Calculated properties

According to r²SCAN+rVV10, sodium tetraiodoaluminate (Pnma) has a formation energy of -1.01 eV per atom. At the r²SCAN+rVV10 level, Ag1 Ge2 Te3 (P-1) shows a volume of 29.8 Å³ per atom. At the r²SCAN+rVV10 level, Tl16Hg7PtTe16 (P1) shows a volume of 32.7 Å³ per atom. At the r²SCAN+rVV10 level, a neutral selenium vacancy defect in Se3 Sn1 Tb4 (I4/mmm) (remark: 4f moments left out) shows a change of the net moment by a vacancy of 0.00 μB. At the r2SCAN meta-GGA level, scheelite-type BaWO4 (I41/a) shows a surface energy of the lowest termination of (001) of 0.446 J/m². According to r²SCAN+rVV10, Cd1 Hg1 O1 Se1 (Pca2₁) has a net magnetic moment of 0.00 μB per atom. According to r2SCAN meta-GGA, B1 C7 Ti8 (P4₃32) (without spin polarization) has a formation energy of -0.90 eV per atom. At the HSE06 hybrid DFT level, Cd12 Ge1 Se16 Zn3 (I-43m) shows a computed band gap with spin-orbit coupling of 1.26 eV.